Simulation summary

Formula & Symmetry & Case & Theory & Result \\
\hline
MnGeO$_2$ & Cmc2$_1$ & - & rev-vdW-DF2 & electron effective mass 0.42 m_e \\
Rh$_4$NiPt$_5$ & P3m1 & at the lattice parameters of Rh$_4$NiCu$_5$ & GGA-PBEsol & density of states within about 0.2 eV of the Fermi level 1.594 states/eV per atom; spin polarisation near the Fermi level -3.60 %; largest spin moment on one atom 0.565 μB \\
Ta$_2$Nb$_3$Ag & Cmmm & - & r²SCAN & volume 17.9 Å³/atom \\
MgSc$_2$Sn$_2$ & P4/mbm & at the lattice parameters of MgSc$_2$Ge$_2$ & LDA & density of states within about 0.2 eV of the Fermi level 0.410 states/eV per atom \\
CuVO$_3$ & Im$\bar{3}$ & - & r²SCAN & refractive index at 589 nm 1.473; refractive index at 193 nm 1.575 \\
KSnTa$_2$O$_6$ & Fm$\bar{3}$m & - & r²SCAN & Poisson's ratio (Hill average) 0.319; longitudinal speed of sound in a polycrystal 6.414 km/s; transverse speed of sound in a polycrystal 3.310 km/s; elastic Debye temperature 469.5 K \\
Ag$_6$CdAl & P4/mmm & - & PET-OMat-S (machine-learned potential) & bulk modulus 85 GPa \\
Mg$_4$Pd$_2$GaAl & P$\bar{6}$ & - & r²SCAN & formation energy -0.52 eV/atom \\